DFT results

rhombohedral AlBN2 (R3m) / HSE06 / computed minimum direct band gap: 5.463 eV
triclinic Cd2ZnS2Se (P1) / PBEsol / computed minimum direct band gap: 0.719 eV